Relaxed structures from a DFT study of the aqueous equilibrium [TiO(H2O)5]²⁺ + C6H5NO2 ⇌ [TiO(C6H5NO2)(H2O)4]²⁺ + H2O; ligand, in any protonation state: picolinate

They can include metastable forms and fragments. Learned potentials proposed many of the starting structures.

A dissolved species (6 C, 13 H, 1 N, 7 O and 1 Ti atoms, charge +2, singlet), relaxed in B3LYP-D4 in a continuum of water:
28
pbc="F F F"
Ti -0.965 0.668 -2.064
N -0.108 0.059 2.346
C -0.237 -0.151 3.664
C 0.902 -0.185 4.463
C 2.151 -0.001 3.869
C 2.245 0.215 2.487
C 1.082 0.242 1.733
C 1.055 0.469 0.245
O -0.122 0.465 -0.269
O 2.112 0.64 -0.37
H -1.25 -0.286 4.042
H 0.799 -0.355 5.535
H 3.058 -0.025 4.477
H 3.204 0.363 1.994
O -1.411 2.226 -2.063
O 1.014 0.826 -2.784
O -1.459 0.248 -4.044
O -0.51 -1.731 -2.194
O -2.767 -0.09 -1.37
H -3.595 0.417 -1.407
H -0.396 -2.145 -1.323
H -1.088 -0.515 -4.52
H -1.559 0.972 -4.686
H -0.947 0.085 1.755
H 1.647 0.775 -2.014
H -2.988 -1.035 -1.425
H 1.286 0.143 -3.419
H -1.153 -2.29 -2.658

A dissolved species (6 C, 15 H, 1 N, 8 O and 1 Ti atoms, charge +2, singlet), relaxed in B3LYP-D4 in a continuum of water:
31
pbc="F F F"
Ti -0.229 -2.123 0.093
N 1.001 2.394 -0.124
C 1.592 3.589 0.028
C 1.298 4.612 -0.866
C 0.391 4.368 -1.899
C -0.207 3.107 -2.022
C 0.118 2.116 -1.108
C -0.465 0.724 -1.139
O -0.019 -0.063 -0.239
O -1.32 0.457 -1.996
H 2.284 3.689 0.864
H 1.777 5.584 -0.744
H 0.145 5.157 -2.612
H -0.92 2.886 -2.815
O 0.14 -2.681 -1.39
O -0.78 -1.43 2.199
O -1.676 -3.689 0.642
O 0.857 -3.775 1.083
O -2.217 -1.534 -0.532
O 1.794 -1.49 0.651
H 1.215 1.639 0.536
H -0.193 -0.806 2.655
H -1.059 -2.072 2.871
H -1.65 -4.075 1.533
H -2.606 -3.481 0.456
H 0.7 -3.885 2.036
H 0.705 -4.649 0.686
H -2.103 -0.845 -1.241
H -2.737 -1.106 0.17
H 1.892 -0.569 0.94
H 2.272 -2.048 1.285

A dissolved species (6 C, 13 H, 1 N, 7 O and 1 Ti atoms, charge +2, singlet), relaxed in B3LYP-D4 in a continuum of water:
28
pbc="F F F"
Ti -1.261 1.675 -1.833
N 1.46 -1.44 1.022
C 2.304 -2.27 1.646
C 1.995 -2.724 2.926
C 0.81 -2.303 3.527
C -0.051 -1.433 2.842
C 0.301 -1.01 1.572
C -0.511 -0.088 0.723
O -0.103 0.221 -0.402
O -1.616 0.326 1.254
H 3.207 -2.55 1.103
H 2.684 -3.4 3.433
H 0.548 -2.646 4.529
H -0.984 -1.088 3.287
O -2.439 1.803 -0.662
O -1.954 -0.152 -2.611
O 0.615 1.051 -3.01
O -1.746 2.719 -3.246
O 0.05 3.062 -0.947
H 1.688 -1.106 0.078
H -2.085 0.953 0.583
H -2.413 -0.767 -2.015
H -1.351 -0.683 -3.159
H 0.992 1.715 -3.609
H 1.365 0.666 -2.529
H -2.553 3.259 -3.27
H 0.075 3.119 0.023
H 0.972 3.092 -1.255

A dissolved species (6 C, 13 H, 1 N, 7 O and 1 Ti atoms, charge +2, singlet), relaxed in B3LYP-D4 in a continuum of water:
28
pbc="F F F"
Ti -0.357 2.316 -0.055
N 0.273 -3.082 -0.58
C 0.986 -4.206 -0.432
C 2.266 -4.135 0.109
C 2.774 -2.891 0.484
C 1.997 -1.737 0.314
C 0.728 -1.859 -0.229
C -0.217 -0.712 -0.468
O 0.239 0.441 -0.14
O -1.331 -0.947 -0.947
H 0.51 -5.134 -0.752
H 2.848 -5.05 0.23
H 3.776 -2.813 0.911
H 2.366 -0.752 0.597
O 0.362 2.897 -1.586
O -1.566 1.767 1.657
O 0.856 2.866 1.135
O -1.526 4.069 0.042
O -2.094 1.58 -1.045
H -0.673 -3.132 -0.979
H -0.029 2.885 -2.476
H -2.523 1.617 1.587
H -1.41 2.199 2.513
H 0.907 2.811 2.103
H -2.285 4.099 0.649
H -1.82 4.464 -0.797
H -2.079 0.586 -1.098
H -2.977 1.852 -0.747

A dissolved species (6 C, 13 H, 1 N, 7 O and 1 Ti atoms, charge +2, singlet), relaxed in B3LYP-D4 in a continuum of water:
28
pbc="F F F"
Ti -0.97 0.685 -2.071
N -0.122 0.072 2.335
C -0.256 -0.143 3.651
C 0.882 -0.208 4.45
C 2.135 -0.046 3.857
C 2.234 0.177 2.478
C 1.073 0.234 1.723
C 1.051 0.469 0.237
O -0.127 0.507 -0.275
O 2.111 0.608 -0.38
H -1.272 -0.259 4.027
H 0.774 -0.383 5.521
H 3.04 -0.093 4.466
H 3.197 0.307 1.986
O -1.426 2.241 -2.088
O 1.009 0.838 -2.788
O -1.466 0.242 -4.044
O -0.492 -1.712 -2.207
O -2.767 -0.073 -1.364
H -3.595 0.434 -1.406
H -0.092 -2.05 -1.389
H -1.089 -0.525 -4.509
H -1.575 0.956 -4.696
H -0.96 0.12 1.743
H 1.643 0.767 -2.02
H -2.99 -1.019 -1.395
H 1.278 0.17 -3.442
H -1.227 -2.315 -2.398

A dissolved species with 12 outer waters (6 C, 37 H, 1 N, 19 O and 1 Ti atoms, charge +2, singlet), relaxed in B3LYP-D4 in a continuum of water:
64
pbc="F F F"
Ti 0.301 1.345 -0.47
N 0.71 0.141 3.952
C 0.503 -0.244 5.218
C 1.58 -0.378 6.089
C 2.864 -0.101 5.618
C 3.045 0.305 4.29
C 1.937 0.419 3.462
C 2.037 0.846 2.019
O 0.933 0.811 1.371
O 3.134 1.19 1.562
H -0.532 -0.436 5.503
H 1.404 -0.694 7.118
H 3.726 -0.197 6.28
H 4.033 0.531 3.892
O 0.018 2.935 -0.218
O 2.325 1.405 -1.002
O -0.097 1.275 -2.466
O 0.656 -1.157 -0.783
O -1.583 0.644 -0.054
H -2.334 1.286 -0.249
H 0.076 -1.656 -0.188
H -0.18 0.373 -2.899
H -0.875 1.846 -2.758
H -0.138 0.233 3.337
H 2.851 1.424 -0.16
H -1.882 -0.279 -0.344
H 2.658 0.602 -1.505
H 0.305 -1.333 -1.693
O -2.608 -2.409 -3.329
H -2.675 -3.388 -3.47
H -3.336 -2.016 -3.836
O -3.382 2.483 -0.584
H -4.324 2.34 -0.406
H -3.068 3.188 0.05
O 3.099 -0.858 -2.149
H 2.496 -1.343 -1.553
H 4.02 -1.092 -1.87
O -1.745 0.4 2.735
H -1.725 0.434 1.753
H -2.412 -0.262 2.971
O -2.777 -5.107 -3.683
H -1.953 -5.497 -4.019
H -2.947 -5.576 -2.85
O -2.151 2.802 -3.034
H -2.71 2.498 -3.765
H -2.707 2.719 -2.223
O -0.188 -1.186 -3.341
H -1.023 -1.681 -3.513
H 0.528 -1.492 -3.947
O 5.684 -1.379 -1.447
H 5.979 -2.283 -1.644
H 5.849 -1.27 -0.497
O 2.165 -1.673 -4.63
H 2.438 -2.587 -4.8
H 2.614 -1.422 -3.788
O -2.129 4.21 1.026
H -2.13 3.83 1.938
H -1.289 3.889 0.633
O -2.397 -1.749 -0.667
H -2.519 -1.974 -1.623
H -3.255 -1.925 -0.251
O -2.041 3.031 3.531
H -2.002 2.071 3.309
H -2.848 3.138 4.056

A dissolved species with 12 outer waters (6 C, 37 H, 1 N, 19 O and 1 Ti atoms, charge +2, singlet), relaxed in B3LYP-D4 in a continuum of water:
64
pbc="F F F"
Ti 0.223 0.982 -0.579
N 1.223 0.656 3.843
C 1.124 0.53 5.173
C 2.145 -0.084 5.89
C 3.27 -0.542 5.202
C 3.351 -0.379 3.814
C 2.294 0.223 3.146
C 2.273 0.412 1.652
O 1.099 0.55 1.156
O 3.334 0.442 1.022
H 0.219 0.929 5.631
H 2.054 -0.192 6.971
H 4.087 -1.025 5.742
H 4.214 -0.724 3.247
O -0.486 2.409 -0.172
O 2.142 1.545 -1.138
O -0.176 0.917 -2.537
O 1.032 -1.365 -1.111
O -1.469 -0.178 -0.168
H -2.339 0.295 -0.357
H 1.37 -1.832 -0.302
H 0.352 0.323 -3.145
H -0.753 1.567 -3.053
H 0.431 1.142 3.342
H 2.827 1.157 -0.542
H -1.517 -1.024 -0.688
H 2.476 1.52 -2.087
H 0.251 -1.873 -1.4
O 3.036 1.433 -3.614
H 2.745 2.187 -4.149
H 2.517 0.666 -3.941
O 0.233 -2.373 3.239
H -0.146 -3.232 3.477
H -0.542 -1.803 3.018
O -1.592 -2.252 -1.92
H -2.049 -3.042 -1.595
H -2.28 -1.715 -2.408
O -0.345 -2.77 -4.429
H -0.756 -2.726 -3.538
H 0.045 -3.656 -4.485
O -1.692 2.638 -3.752
H -2.163 3.032 -2.978
H -2.383 2.217 -4.287
O 1.934 -2.62 1.107
H 1.307 -2.545 1.87
H 2.049 -3.572 0.967
O -3.71 0.993 -0.865
H -4.485 0.941 -0.286
H -3.517 1.955 -0.999
O 1.421 -0.788 -3.788
H 0.86 -1.502 -4.179
H 1.611 -1.113 -2.882
O -2.7 3.449 -1.342
H -1.878 3.244 -0.831
H -3.004 4.321 -1.048
O -1.022 1.949 2.85
H -0.88 2.229 1.927
H -1.504 1.095 2.775
O -3.364 -0.62 -3.11
H -3.562 0.003 -2.373
H -2.905 -0.081 -3.773
O -1.845 -0.686 2.538
H -2.74 -1.026 2.687
H -1.749 -0.613 1.562

A dissolved species with 12 outer waters (6 C, 37 H, 1 N, 19 O and 1 Ti atoms, charge +2, singlet), relaxed in B3LYP-D4 in a continuum of water:
64
pbc="F F F"
Ti 1.226 0.708 -0.027
N 0.757 -4.738 -0.364
C 1.241 -5.974 -0.189
C 2.565 -6.157 0.201
C 3.365 -5.034 0.407
C 2.829 -3.754 0.217
C 1.505 -3.627 -0.176
C 0.829 -2.302 -0.411
O 1.561 -1.274 -0.23
O -0.362 -2.297 -0.763
H 0.546 -6.795 -0.369
H 2.95 -7.167 0.34
H 4.406 -5.148 0.716
H 3.427 -2.856 0.37
O 2.305 1.275 -1.302
O -0.265 0.132 1.409
O 2.292 0.949 1.41
O 0.241 2.538 0.071
O -0.356 0.261 -1.43
H -0.251 -4.661 -0.655
H 2.215 1.646 -2.24
H -1.245 0.069 1.304
H -0.085 0.484 2.318
H 1.946 0.978 2.334
H -0.726 2.492 0.313
H 0.267 3.075 -0.781
H -0.712 -0.644 -1.263
H -1.095 0.887 -1.665
O -0.229 6.471 -2.375
H -0.794 6.783 -3.101
H -0.624 6.858 -1.578
O 0.716 1.294 3.606
H 0.726 1.139 4.579
H 0.649 2.265 3.451
O 0.791 0.755 6.309
H 0.968 1.521 6.878
H -0.037 0.384 6.652
O 0.721 3.856 2.592
H 0.627 3.513 1.679
H -0.049 4.43 2.719
O -2.17 2.093 -2.152
H -2.945 1.859 -2.684
H -2.502 2.346 -1.258
O -2.799 -2.718 0.442
H -1.876 -2.57 0.142
H -2.714 -3.141 1.311
O -2.983 -0.087 1.298
H -3.053 -1.003 0.932
H -3.313 -0.151 2.208
O -2.417 2.492 0.502
H -2.745 1.62 0.818
H -2.855 3.168 1.041
O -1.915 -5.11 -0.998
H -2.112 -5.089 -1.948
H -2.446 -4.384 -0.615
O 1.892 2.283 -3.674
H 1.213 2.905 -3.32
H 1.376 1.518 -4.022
O 0.039 3.747 -2.265
H -0.103 4.724 -2.306
H -0.832 3.324 -2.431
O 0.511 -0.066 -4.126
H 0.206 -0.029 -3.195
H -0.301 -0.063 -4.655

A dissolved species with 12 outer waters (6 C, 37 H, 1 N, 19 O and 1 Ti atoms, charge +2, singlet), relaxed in B3LYP-D4 in a continuum of water:
64
pbc="F F F"
Ti 0.966 1.114 -0.508
N 1.895 -4.268 -1.109
C 2.642 -5.346 -0.838
C 3.847 -5.204 -0.156
C 4.25 -3.928 0.235
C 3.445 -2.822 -0.063
C 2.253 -3.017 -0.747
C 1.314 -1.891 -1.104
O 1.701 -0.736 -0.715
O 0.268 -2.135 -1.72
H 2.25 -6.305 -1.178
H 4.449 -6.087 0.061
H 5.19 -3.787 0.772
H 3.731 -1.813 0.23
O 1.871 1.904 -1.815
O -0.423 0.196 0.913
O 1.998 1.49 0.946
O -0.235 2.758 -0.315
O -0.514 0.418 -1.855
H 0.99 -4.428 -1.622
H 1.5 2.272 -2.675
H -1.389 0.416 0.865
H -0.129 0.397 1.845
H 1.773 1.134 1.839
H -0.821 2.926 0.476
H -0.699 3.123 -1.12
H -0.479 -0.565 -1.933
H -1.471 0.709 -1.842
O -0.456 -4.803 -2.483
H -0.743 -3.877 -2.39
H -1.1 -5.32 -1.974
O -0.134 -2.527 1.7
H -0.934 -3.041 1.517
H -0.302 -1.646 1.303
O -0.023 3.257 3.781
H -0.103 3.797 4.581
H 0.725 3.645 3.255
O 0.72 2.953 -3.952
H -0.159 3.154 -3.552
H 0.542 2.301 -4.648
O -3.003 1.021 0.891
H -2.758 1.874 1.326
H -3.659 0.596 1.464
O 0.438 -1.805 4.302
H 0.168 -2.154 3.417
H -0.33 -1.946 4.876
O 1.954 4.058 2.08
H 1.61 4.712 1.453
H 2.014 3.222 1.565
O -1.563 3.495 -2.494
H -2.032 4.342 -2.526
H -2.248 2.792 -2.36
O 0.765 0.681 3.23
H 0.645 -0.12 3.795
H 0.435 1.479 3.697
O -3.003 1.32 -1.824
H -3.693 0.824 -2.328
H -3.203 1.223 -0.864
O -1.827 3.288 1.767
H -1.259 3.313 2.581
H -2.243 4.161 1.701
O -4.846 -0.017 -3.348
H -4.799 -0.983 -3.261
H -5.77 0.2 -3.145

A dissolved species with 12 outer waters (6 C, 29 H, 1 N and 14 O atoms, singlet), relaxed in B3LYP-D4 in a continuum of water:
50
pbc="F F F"
N -1.89 -2.697 1.525
C -2.633 -3.652 2.104
C -2.113 -4.928 2.287
C -0.812 -5.188 1.854
C -0.066 -4.172 1.248
C -0.629 -2.911 1.09
C 0.11 -1.749 0.444
O 1.217 -2.01 -0.087
O -0.459 -0.629 0.488
H -3.639 -3.362 2.407
H -2.724 -5.697 2.761
H -0.376 -6.18 1.985
H 0.95 -4.344 0.897
H -2.353 -1.752 1.416
O -4.006 0.509 -0.977
H -3.388 1.258 -1.159
H -4.893 0.895 -1.039
O -1.42 1.106 2.478
H -0.935 0.523 1.859
H -1.46 1.981 2.016
O 3.384 -0.223 0.198
H 3.783 -0.243 -0.699
H 2.605 -0.817 0.124
O 1.175 4.109 1.359
H 1.449 4.979 1.033
H 1.643 3.457 0.78
O 0.14 1.104 -1.488
H 0.583 0.505 -2.133
H -0.067 0.496 -0.73
O 4.042 2.72 -2.394
H 3.562 3.122 -3.134
H 3.383 2.666 -1.655
O 4.196 -0.001 -2.49
H 4.982 -0.339 -2.945
H 4.228 0.986 -2.571
O 2.301 2.282 -0.323
H 1.491 1.944 -0.784
H 2.718 1.451 0.013
O 1.573 -0.941 -2.731
H 2.508 -0.637 -2.737
H 1.471 -1.371 -1.856
O -1.521 3.513 1.152
H -1.724 3.251 0.227
H -0.57 3.777 1.156
O -3.494 -0.482 1.556
H -2.89 0.185 1.96
H -3.692 -0.125 0.657
O -2.149 2.508 -1.4
H -1.308 2.016 -1.592
H -2.285 3.106 -2.15

A dissolved species (6 C, 13 H, 1 N, 7 O and 1 Ti atoms, charge +2, singlet), relaxed in B3LYP-D4 in a continuum of water:
28
pbc="F F F"
Ti 0.404 0.969 2.17
N 0.034 -1.99 -1.269
C 0.248 -2.981 -2.145
C -0.566 -3.087 -3.268
C -1.589 -2.155 -3.452
C -1.782 -1.134 -2.513
C -0.945 -1.069 -1.41
C -1.052 -0.015 -0.341
O -1.929 0.851 -0.419
O -0.182 -0.12 0.598
H 1.069 -3.663 -1.921
H -0.392 -3.892 -3.982
H -2.24 -2.22 -4.326
H -2.572 -0.392 -2.628
O -1.297 2.133 1.809
O 2.335 0.229 1.957
O 1.094 2.594 3.287
O 1.281 2.505 0.447
O -0.042 0.061 3.435
H 0.634 -1.912 -0.439
H -1.749 1.814 0.977
H -1.967 2.178 2.511
H 3.009 0.69 1.429
H 2.79 -0.202 2.701
H 1.411 2.479 4.198
H 1.641 3.278 2.864
H 0.57 2.981 -0.011
H 1.785 2.068 -0.258

A dissolved species (6 C, 15 H, 1 N, 8 O and 1 Ti atoms, charge +2, singlet), relaxed in B3LYP-D4 in a continuum of water:
31
pbc="F F F"
Ti 0.572 -1.09 1.726
N -0.046 1.699 -1.997
C 0.108 2.472 -3.083
C -0.91 3.347 -3.446
C -2.069 3.395 -2.67
C -2.192 2.569 -1.545
C -1.151 1.714 -1.22
C -1.176 0.784 -0.029
O -0.12 0.086 0.131
O -2.194 0.758 0.679
H 1.045 2.366 -3.629
H -0.785 3.977 -4.327
H -2.881 4.074 -2.937
H -3.085 2.582 -0.921
O 2.258 -0.064 0.781
O 2.488 -1.796 2.577
O -1.533 -1.588 1.65
O 0.201 -2.931 2.882
O 0.896 -2.657 0.1
O 0.347 -0.039 2.948
H 0.783 -3.698 2.756
H 1.243 -3.534 0.326
H -0.71 -3.265 2.843
H 2.472 -1.938 3.539
H -2.017 -0.749 1.421
H -1.76 -2.223 0.948
H 1.351 -2.393 -0.716
H 2.858 -2.61 2.194
H 3.141 -0.445 0.909
H 2.161 0.143 -0.161
H 0.705 1.053 -1.731

A dissolved species (6 C, 13 H, 1 N, 7 O and 1 Ti atoms, charge +2, singlet), relaxed in B3LYP-D4 in a continuum of water:
28
pbc="F F F"
Ti 0.412 0.979 2.106
N 0.039 -2.017 -1.293
C 0.267 -3.008 -2.167
C -0.58 -3.159 -3.261
C -1.647 -2.273 -3.418
C -1.851 -1.25 -2.483
C -0.981 -1.139 -1.41
C -1.095 -0.079 -0.347
O -2.002 0.758 -0.41
O -0.196 -0.145 0.568
H 1.123 -3.652 -1.966
H -0.396 -3.963 -3.973
H -2.324 -2.373 -4.269
H -2.674 -0.542 -2.578
O -1.308 2.116 1.751
O 2.343 0.243 1.879
O 1.088 2.615 3.215
O 1.226 2.432 0.295
O -0.004 0.085 3.392
H 0.664 -1.905 -0.486
H -1.787 1.759 0.949
H -1.955 2.187 2.474
H 3.009 0.681 1.322
H 2.81 -0.178 2.62
H 1.385 2.514 4.135
H 1.608 3.33 2.81
H 0.687 3.23 0.178
H 2.139 2.753 0.367

A dissolved species (6 C, 13 H, 1 N, 7 O and 1 Ti atoms, charge +2, singlet), relaxed in B3LYP-D4 in a continuum of water:
28
pbc="F F F"
Ti 2.037 0.897 -0.384
N -1.405 -0.645 0.418
C -2.72 -0.673 0.162
C -3.424 -1.867 0.289
C -2.734 -3.014 0.684
C -1.361 -2.947 0.946
C -0.703 -1.733 0.805
C 0.779 -1.568 1.061
O 1.227 -0.376 0.838
O 1.439 -2.515 1.463
H -3.177 0.27 -0.14
H -4.493 -1.886 0.08
H -3.262 -3.964 0.791
H -0.795 -3.825 1.257
O -0.222 1.92 -0.054
O 2.162 2.616 -1.601
O 2.549 2.101 1.238
O 0.988 -0.008 -1.954
O 3.5 0.311 -0.758
H -0.912 0.266 0.31
H -0.631 2.383 -0.804
H -0.306 2.525 0.701
H 1.59 3.38 -1.418
H 3.041 2.964 -1.827
H 3.432 2.508 1.276
H 1.915 2.761 1.567
H 0.062 0.233 -2.131
H 1.425 -0.115 -2.816

A dissolved species with 12 outer waters (6 C, 37 H, 1 N, 19 O and 1 Ti atoms, charge +2, singlet), relaxed in B3LYP-D4 in a continuum of water:
64
pbc="F F F"
Ti -0.902 -0.039 0.992
N -0.482 -2.738 -2.663
C -0.038 -3.598 -3.59
C -0.713 -3.727 -4.8
C -1.854 -2.954 -5.019
C -2.298 -2.072 -4.026
C -1.584 -1.977 -2.84
C -1.983 -1.056 -1.715
O -3.061 -0.452 -1.771
O -1.135 -0.988 -0.759
H 0.856 -4.166 -3.334
H -0.344 -4.426 -5.55
H -2.403 -3.036 -5.959
H -3.186 -1.457 -4.163
O -2.75 0.82 0.597
O 1.105 -0.458 0.911
O -0.618 1.462 2.314
O -0.107 1.749 -0.67
O -1.296 -1.235 2.044
H 0.059 -2.688 -1.758
H -3.099 0.454 -0.256
H -2.849 1.825 0.527
H 1.703 0.006 0.255
H 1.606 -0.671 1.759
H -0.185 1.212 3.191
H -0.236 2.336 1.99
H 0.114 2.527 -0.104
H 0.752 1.436 -1.024
O -1.796 5.411 1.522
H -2.076 5.605 2.432
H -1.799 6.269 1.068
O 2.402 0.596 -1.12
H 2.636 -0.215 -1.643
H 3.218 1.111 -1.03
O 0.294 3.657 1.233
H -0.361 4.383 1.349
H 1.179 3.998 1.508
O 1.709 -3.683 3.455
H 2.422 -4.259 3.142
H 0.962 -3.827 2.822
O 0.537 0.627 4.502
H 1.217 0.014 4.13
H 1.033 1.292 5.004
O -1.967 2.925 -2.295
H -1.226 2.469 -1.824
H -1.555 3.671 -2.756
O 2.855 -1.757 -2.419
H 3.784 -2.031 -2.458
H 2.43 -2.388 -1.805
O 2.762 4.548 2.004
H 3.218 3.904 2.569
H 3.367 4.687 1.258
O 2.246 -1.071 3.178
H 3.201 -0.919 3.248
H 2.107 -2.052 3.308
O 1.171 -2.954 -0.46
H 0.66 -3.513 0.166
H 1.189 -2.089 -0.001
O -0.379 -3.829 1.678
H -0.812 -2.954 1.822
H -1.078 -4.493 1.782
O -3.157 3.354 0.156
H -2.773 3.364 -0.753
H -2.691 4.062 0.651

A dissolved species with 12 outer waters (6 C, 37 H, 1 N, 19 O and 1 Ti atoms, charge +2, singlet), relaxed in B3LYP-D4 in a continuum of water:
64
pbc="F F F"
Ti -0.173 -0.022 0.071
N -1.102 -3.37 -2.878
C -1.073 -4.484 -3.622
C -2.078 -4.728 -4.553
C -3.107 -3.796 -4.691
C -3.111 -2.643 -3.897
C -2.084 -2.448 -2.985
C -2.009 -1.241 -2.084
O -2.925 -0.409 -2.089
O -0.959 -1.192 -1.354
H -0.235 -5.16 -3.449
H -2.046 -5.637 -5.154
H -3.908 -3.962 -5.415
H -3.899 -1.896 -3.978
O -1.984 1.029 0.004
O 1.706 -0.682 -0.421
O 0.651 1.534 1.084
O 0.184 1.395 -1.986
O -0.425 -0.994 1.37
H -0.31 -3.239 -2.187
H -2.518 0.681 -0.758
H -2.559 0.943 0.841
H 2.295 -0.043 -0.927
H 2.226 -1.009 0.388
H 1.117 1.26 1.929
H 1.252 2.196 0.615
H 0.101 2.372 -1.882
H 1.1 1.267 -2.287
O 0.111 0.459 5.31
H 0.391 -0.091 6.06
H -0.107 1.322 5.701
O -3.425 0.851 2.154
H -2.894 0.337 2.821
H -3.558 1.729 2.543
O 0.804 -3.469 1.499
H 0.418 -4.128 2.095
H 0.212 -2.685 1.541
O -2.087 3.866 -0.014
H -1.934 4.139 0.904
H -2.051 2.885 0.006
O 1.144 -3.39 -1.296
H 0.967 -3.62 -0.358
H 1.437 -2.46 -1.229
O 0.085 4.132 -1.585
H -0.729 4.181 -1.02
H -0.04 4.759 -2.313
O -1.864 -0.733 3.697
H -1.244 -0.293 4.318
H -1.31 -0.928 2.908
O 2.859 -1.544 1.75
H 2.274 -2.321 1.876
H 2.536 -0.866 2.386
O 1.906 0.647 3.24
H 1.299 0.572 4.017
H 2.635 1.215 3.534
O 2.222 3.214 -0.175
H 1.566 3.732 -0.698
H 2.726 3.854 0.385
O 3.043 1.154 -1.737
H 3.983 1.074 -1.959
H 2.943 1.965 -1.177
O 3.628 4.975 1.384
H 4.578 4.776 1.415
H 3.349 4.969 2.313
